First-principles data

1. Co2B [I4/mcm]: PBEsol+DMFT largest lasting moment of a d shell in the paramagnet 0.456 μB, largest instantaneous moment of a d shell 1.493 μB, mass enhancement of the quasiparticles 1.772
2. W3MoCu2Co10 [P4/mmm], at 2.5 GPa: r2SCAN change in volume -0.936 %